{"formula": "a-InZnO (In:Zn = 1:2)", "case": "Zn atom (bonded to 3 O; 3.36 Å from the defect) at an O vacancy holding one H (charge +1; as H on metal; the missing O was bonded to 1 In and 3 Zn; nearest metals Zn at 1.6 Å, Zn at 2.3 Å, In at 2.3 Å, Zn at 2.9 Å and Zn at 3.6 Å)", "xc": "LAK on r2SCAN geometries", "remark": "such values missed their lab check; a learned potential made the glass; includes a lasting rearrangement of the glass", "nuclear quadrupole coupling constant C_Q of ⁶⁷Zn [MHz]": 48.9}
{"formula": "splitting of surface-bound MoO2NBr into surface-bound MoO2N and one bromine adatom on the (001) face of beta-Mo2N terminated by molybdenum and nitrogen", "xc": "optB88-vdW//rev-vdW-DF2", "remark": "this method puts whole depositions too far uphill", "reaction energy E_rxn, non-interacting separate adsorbates [eV]": -0.34}
{"formula": "isolated Rh adatom on single-layer WS2", "case": "no chemical reaction with the support", "xc": "r2SCAN+rVV10", "remark": "this method missed its lab check", "energy released on adsorbing a free atom from vacuum (positive if exothermic) [eV]": 2.67}
{"formula": "Cl-terminated Si(001)-(2×1) except at the reaction site", "case": "reaction SiCl2(g) → SiCl2* (addition to dangling bonds; the Si atom bridges the two sites) at the two atoms of one dimer (bare Si and bare Si), periodic surface cell, 2.36 nm²", "xc": "RPBE//r2SCAN+rVV10", "remark": "not checked against measurements; one of the step's bonds has already formed", "reactant adsorption energy (negative if bound) [eV]": -0.69}
{"formula": "a-InGaZnO4 at a low density of 4.75 g/cm³", "case": "O atom (bonded to 1 In, 1 Ga and 1 Zn at 1.81 to 2.16 Å), pristine structure from quench run 5", "xc": "HSE06 on r2SCAN geometries", "remark": "such values missed their lab check; a learned potential made the glass; the sign means little, as η is near 1", "¹⁷O NMR quadrupolar coupling parameter C_Q [MHz]": -3.73}
{"formula": "HfO2 with the monoclinic P21/c structure and dual cation substitution by Al (6.25%) and V (6.25%)", "case": "zero external stress, random alloy modelled by one Hf28Al2V2O64 SQS", "xc": "r2SCAN+rVV10", "mass density ρ [g/cc]": 9.477, "effective polar phonon frequency [cm^-1]": 327}
{"formula": "Cl-substituted bixbyite Y2O3(111) (initially bare, 6.2 O nm⁻² replaced, 2 Cl for each)", "case": "1.94 nm^2 surface supercell", "xc": "r2SCAN+rVV10", "remark": "a rebuilt layer, which a real surface needn't reach; from a provisional projection", "average ICOHP of the Cl-Y bonds for added Cl coordinated to 3 Y [eV]": -2.51, "mean ICOBI per Cl–Y bond, added Cl with 3 Y neighbours": 0.36}
{"formula": "4H-CSi", "case": "interstitial H atom paired with a C antisite on the Si site, 4H polytype, charge 0, spin 1/2, on the hexagonal site of Si, about Cs symmetry, nucleus: H with 1 C at 1.09 Å, part of the defect, 1.65 Å from the atom with the most spin", "xc": "hybrid DFT (HSE06)", "¹H Fermi contact coupling [MHz]": -29.4, "axial component b of the ¹H hyperfine tensor (with A∥ = a + 2b) [MHz]": 23.2, "net unpaired spin inside the atomic Voronoi polyhedron [electrons]": 0.054, "l = 0 projected spin population in the atom's PAW sphere [electrons]": -0.007, "p-projected spin magnetization within the atom's PAW sphere [electrons]": 0.010}